Calculated properties

* InAl4SbAs4 (space group Imm2), +1.5% biaxial strain in the (001) plane: sX-LDA calculated bandgap energy 1.2 eV
* Sr4Cl3FAt4 (space group I-42m): r²SCAN+D3(BJ) (remark: doubtful) harmonic mean of the directional hole effective masses 0.903 m_e
* W2IrNi (space group Pmm2), +3% uniaxial strain along [100]: PBEsol (remark: doubtful) strain energy 17.32 meV/atom
* CdZnSn2As4 (space group I-4, no. 82): TASK effective mass of electrons 0.04 m_e
* Ba4Cd2BiAsSb2 (space group Pm, no. 6): r2SCAN crystallographic density Dx 5.829 g/cm³, average nearest-neighbor distance ⟨dNN⟩ 3.093 Å, a 8.726 Å, b 4.943 Å, c 8.979 Å, β (conventional cell) 106.8 deg
* InMoO4F (space group C2/m, no. 12), -3% uniaxial strain along [001]: HSE06+BSE Eb^exc of the direct-exciton ground state 2.165 eV, optical gap (lowest bright exciton) 3.879 eV, n_BSE(589 nm) 1.831
* ordered Sc0.8Ga0.2N (space group Immm, no. 71): r2SCAN lowest q = 0 optical phonon frequency ν_opt (minus sign if imaginary) 48.81 1/cm
* SiSbH (space group P3m1, no. 156): DD-PBE0 calculated direct gap Eg,dir 2.580 eV
* Lu2Ga2SiGe3O14 (space group C2/m, no. 12): r²SCAN+D3(BJ) mean high-frequency relative permittivity 4.134, polarization-averaged long-wavelength refractive index 2.033
* La2RuP (space group Amm2, no. 38): PET-OMAD-S (machine-learned potential) (remark: doubtful: it relaxed to a cell whose proportions differ from the given one's by over 8%; without LO-TO splitting) ω_max(Γ) 302 1/cm
* Sr2PtH4 (space group I4/mmm): LAK effective mass of electrons 0.43 m_e
* InHgF3 (space group Pm-3m): vdW-DF-cx bulk elastic modulus 77 GPa